* Na5EuTaAs4 (space group Cc, monoclinic): r2SCAN+rVV10 mean Na Bader volume 10.8 Å³, mean Eu Bader volume 22.1 Å³, mean Ta Bader volume 17.6 Å³, mean As Bader volume 47.4 Å³